First-principles data

Calculations on Ga–N bond cleavage in GaCl2(H2O)-NH2 (a cluster model of GaN) by H3PO4 in aqueous solution (3 further explicit waters, etchant at 1 mol/L, a path on which the metal first binds the new group) with LC-ωPBE-D3(BJ)/SMD//B3LYP-D4 (remark: this method missed its lab check; includes the metal's uptake of water; the metal may hold too few waters) yield a Gibbs energy change ΔG for forming the prereaction complex from the separated reactants at 25 °C of 14.7 kJ mol⁻¹, a ΔG(INT) relative to isolated reactants (bond unbroken, new metal-bound group other than H₂O, T = 25 °C) of -2.0 kJ mol⁻¹ and a G(TS2) − G(separated reactants) for the Ga–N bond-breaking step at 25 °C of 41.5 kJ mol⁻¹.
Calculations on a Si interstitial defect in indium gallium zinc oxide (R3m, No. 160) (ordered model, charge +4, no free-carrier scattering, 1e20 defects/cm³) with r2SCAN + T-matrix and Boltzmann transport (remark: this method missed its lab check on dopants that give free carriers; the defect's scattering is probably a little low; the real, disordered material conducts heat much less well; rough, as an atom is too loosely held to be harmonic; its structure depends on the supercell's size) yield an average inverse relaxation time for phonon-defect scattering at 0.5 THz of 3.5 ns⁻¹, an average inverse relaxation time for phonon-defect scattering at 1 THz of 78 ns⁻¹, an average inverse relaxation time for phonon-defect scattering at 1.5 THz of 130 ns⁻¹, an average inverse relaxation time for phonon-defect scattering at 2 THz of 260 ns⁻¹, an average inverse relaxation time for phonon-defect scattering at 3 THz of 130 ns⁻¹ and an average inverse relaxation time for phonon-defect scattering at 4 THz of 180 ns⁻¹.
Calculations on the reaction Mo(N(CH3)2)2* → Mo(CH3NCH2)(N(CH3)2)* + H* on Si-terminated Mo5Si3(110) with harmonic transition-state theory on rev-vdW-DF2 (remark: this method missed its lab check on barriers) yield a lg(k_fwd/s⁻¹) at 200 °C of 7.9, a lg(k_fwd/s⁻¹) at 300 °C of 8.8, a lg(k_fwd/s⁻¹) at 400 °C of 9.4 and a common logarithm of the rate constant of the back reaction in s⁻¹ per site, at 300 °C and unit coverages of 3.5.
Calculations on vacancy-compensated Al-doped Pca2₁ Hf0.25Zr0.75O2, Al on 6.25% of cation sites and vacancies on 1.56% of O sites (stress-free, one quasi-random Zr23Hf7Al2O63 cell, single domain, axis 1 the long one and 3 along the polarization as counted from fluorite) with hybrid DFT (HSE06) (remark: not checked against measurements; functionals disagree widely) yield a piezoelectric coefficient e33 of -1.05 C/m².
Calculations on Ti(NMe2)4 adsorbed on fluorinated rutile SnO2(110), with 4.7 terminal F and 4.7 bridging F per nm² (coverage 0.78 per nm², intact) with rev-vdW-DF2//r2SCAN+rVV10 (remark: not checked against measurements; the gap nearly closes, so it's sensitive to the cell and method; depends on the slab's thickness; at best metastable, as a reacted form is lower in r2SCAN+rVV10) yield an adsorption energy, negative when adsorption is favourable of -2.32 eV.
Calculations on a pair made of substitutional Mg on the Al site and substitutional Si on the Al site in wurtzite aluminum nitride (P6_3mc, No. 186) (charge +1, spin 1/2, about C1 symmetry, nucleus: Mg with 4 N at 1.98 to 2.24 Å, part of the defect, 2.24 Å from the atom with the most spin) with hybrid DFT (HSE06) (remark: the isotropic part lacks core polarization) yield a magnesium-25 hyperfine interaction along the principal axis of weakest coupling of 5.25 MHz, a principal value of A(²⁵Mg) with the second-largest magnitude of 10.7 MHz and a largest-magnitude ²⁵Mg A-tensor eigenvalue of 10.7 MHz.
With DFT (r2SCAN), we obtain for an O atom (bonded to 3 In and 1 Ga; 2.98 Å from the defect) at an O vacancy holding one H (charge -1; as H on metal; the missing O was bonded to 3 In and 1 Zn; nearest metals In at 1.8 Å, In at 2.2 Å, Zn at 2.2 Å, In at 2.3 Å and Zn at 3.7 Å) in amorphous In-Ga-Zn oxide (In:Ga:Zn = 2:1:2) (remark: not checked against measurements; a learned potential made the glass; it may ionize in a larger cell; metals trap two of the electrons, and in HSE06 such forms are almost never as stable as charge +1; without the cell's charged background, about 0.2 eV higher per unit of positive charge; with the core hole its sign may differ) an initial-state ΔBE(O 1s) vs. the O mean in the defect-free film of 0.17 eV and a change in the atom's initial-state O 1s binding energy on introducing the defect of 0.03 eV.
Calculations on the recoil ejection of Si from the surface of bare β-Si3N4(10-10) (kick along the outward normal to the Si atom, which has 3 Si-N bonds to the surface and lies 0.08 Å below the highest atom, 1.32 nm² cell at 0 K) with DFT (r2SCAN) (remark: not checked against measurements) yield a single-point removal energy of neutral Si with no geometry optimization of 13.45 eV.